Calculated properties

Task: estimate the DFT (PBEsol) result for Li₉BiSb₂ in Immm.
Answer: longitudinal acoustic velocity (polycrystalline average) 4.073 km/s, aggregate shear-wave velocity V_S 2.538 km/s and elastic Debye temperature θ_D 320.8 K

Task: estimate the WC result for a WMoSi₄(010) slab in Cmmm (15.8 Å thick) (remark: doubtful: it includes the strain energy of another functional's geometry).
Answer: surface formation energy 2.62 J m⁻²

Q: What does SevenNet-l3i5 (machine-learned potential) give for TaNbC in P3m1?
A: The G_H is 86.64 GPa, the E_Hill is 229.8 GPa, the second-order elastic constant C11 is 336.4 GPa, the second-order elastic constant C12 is 129.2 GPa, the second-order elastic constant C13 is 163.5 GPa and the second-order elastic constant C33 is 417.0 GPa.

Q: What does r2SCAN meta-GGA give for PtNiSi₂ in Pmn2₁?
A: The computed energy gap is 0.00 eV.